DFT results

Task: estimate the DFT-r2SCAN result for the (101) surface of V4SiSb2 [I4/mcm] (ending in V over Sb).
Answer: moment within spheres of topmost atoms (V) 2.07 μB